GaAlAs2 (P3m1); GW (G₀W₀@PBE); theoretical energy band gap 1.71 eV
Ta2Nb2CN3 (P4/mmm), at 8 GPa; PBE; average volume per atom 10.6 A^3/atom
Cl8SbTa (P2); revPBE (remark: doubtful); electron band mass 2.41 m_e
Al2O3 (R3m), -2% biaxial strain in the (0001) plane; PBE; lowest q = 0 optical phonon frequency ν_opt (minus sign if imaginary) 207.6 cm^-1
CHf2N (R-3m), (0001) plane strained biaxially by +0.5%; PBEsol; length of lattice vector a 3.235 Å; unit cell dimension c 15.72 Å; theoretical density 13.39 g/cm^3; mean distance to the closest neighbouring atom 2.277 Å; shortest C–neighbor distance in the first coordination shell 2.272 Å; maximum first-shell bond length around carbon 2.272 Å
cubic Cs3Sb; PBE; electron band mass 0.15 m_e
Sr2TiRuO6 (P4/mbm), +2% biaxial strain in the (001) plane; WC; electronic DOS in a window of about ±0.4 eV centered on the Fermi energy 0.304 states/eV per atom; near-E_F spin polarization -28.08 %; maximum site-projected spin moment 1.151 μ_B
beta-Br4Ge, under 2 GPa; HSE06@PBE; theoretical direct gap E_g,dir 4.046 eV
NdAuOS (P4/nmm); MACE-MPA-0 (machine-learned potential); enthalpy of formation -1.88 eV/atom
AlNb2TaW4 (P4/mmm); PBE+SOC; electronic DOS in a window of about ±0.2 eV centered on the Fermi energy 0.778 states/eV per atom
alpha-quartz GeO2; LAK; theoretical energy band gap 3.98 eV [experiment: band gap = 6.6 eV (hexagonal, quartz type)]
Ga3InSb4 (P-43m); revPBE (remark: doubtful); lowest q = 0 optical phonon frequency ν_opt (minus sign if imaginary) 49.66 cm^-1
thortveitite-type As2Mg2O7, -2% strain applied along the [100] axis; r2SCAN; electron band mass 0.42 m_e
wurtzite InSb (P6_3mc), optimized starting from the Cmc2_1 phase; PET-MAD-S 1.6 (machine-learned potential); θ_D from the mean sound velocity 193.7 K [experiment: InSb (zinc blende, F-43m): Debye temperature = 206 K (average value)]
La2LiNaO12Ti4 (P1); MACE-MPA-0 (machine-learned potential); average volume per atom 11.8 A^3/atom
H4KN2Na (Pm); PW91; electron band mass 0.44 m_e
Al2Ga2GeO8 (C2/m), under 6 GPa; HSE06@PBE; theoretical energy band gap 5.17 eV
Cu7Ni (Fm-3m), (001) plane strained biaxially by -2.4%; PBE; electronic DOS in a window of about ±0.2 eV centered on the Fermi energy 0.322 states/eV per atom
Sn2S3Se (P3m1), at 1.5 GPa; PBE+D3(BJ); lowest q = 0 optical phonon frequency ν_opt (minus sign if imaginary) 35.69 cm^-1
ReO3-type O3W; TPSS (remark: doubtful: it includes the strain energy of another functional's geometry); energy per atom referenced to the P21/c structure 21.10 meV/atom
Hf2SSe3 (P-3m1); PBE+D3(BJ); average volume per atom 23.5 A^3/atom
GeRu (Pm-3m); PBEsol; length of lattice vector a 2.999 Å; theoretical density 10.69 g/cm^3; mean distance to the closest neighbouring atom 2.597 Å; shortest Ge–neighbor distance in the first coordination shell 2.597 Å; maximum first-shell bond length around germanium 2.597 Å
Ge4NiPd3 (Pm); RPBE; enthalpy of formation -0.38 eV/atom
C2Ge2Si3Zr (P3m1); vdW-DF-cx; enthalpy of formation 0.05 eV/atom